Calculated properties

According to hybrid DFT (HSE06), InTiSn2Cl8 (space group P-1) has a computed band gap of 2.59 eV. According to DFT (r2SCAN), Ta$_{2}$AuZn (space group P4mm) has a worst-axis ρ$_{0λ}$ of 15.0 ×10⁻¹⁶ Ω m².